Crystal, Symmetry, Case, Functional, Average volume per atom [Å³ per atom]
Pb2GeSn, "Pmm2, #25", at 3 GPa, optB88-vdW, 34.0
In2Ga4NP4As, "P1, #1", -, r²SCAN+D3(BJ)+SOC, 20.2